DFT results

compound & space group & case & functional & remark & result \\
\hline
Mg$_{2}$Rb$_{2}$AsSb & P4mm & - & DFT (r2SCAN) & - & m$_{e}$* 0.18 m₀ \\
InGaTe$_{2}$ (indium gallium telluride) & I4/mcm & -0.5% uniaxial strain along [100] & Hartree-Fock+SOC & - & V/N 38.4 Å³ per atom \\
intermetallic CrAu$_{4}$ & C2/m & +4.5% biaxial strain in the (001) plane & DFT-LDA & - & calculated bandgap energy 0.00 eV \\
cinnabar mercury(II) telluride & - & - & DFT (r2SCAN) & - & lowest optical-branch frequency at the BZ center (negative for an imaginary mode) 20.64 cm^-1 \\
BaAu2Al3 & P6/mmm & - & DFT-LDA & - & formation energy -0.58 eV atom⁻¹ \\
CuVO3 & Cm & - & DFT (r2SCAN) & doubtful & direction-averaged optical dielectric constant 7.239; orientationally averaged refractive index in the long-wavelength limit 2.691 \\
TaSnPtS$_{6}$ (tantalum tin platinum sulfide) & Cm & - & r²SCAN+rVV10 & without LO-TO splitting & ω$_{max}$(Γ) 346 cm^-1 \\
intermetallic La$_{2}$Au$_{3}$Ag & Pmm2 & - & MACE-MPA-0 (machine-learned potential) & - & bulk modulus 65 GPa \\